Calculated properties

| formula | case | method | mean separation of the defect's boron atom from 2 neighbouring nitrogen atoms [Å] | mean separation of the defect's beryllium atom from 2 neighbouring nitrogen atoms [Å] |
|---|---|---|---|---|
| AlN | Be_Al–B_Al center, charge state -1, C1 symmetry | HSE06 at r2SCAN's lattice | 1.643 | 1.794 |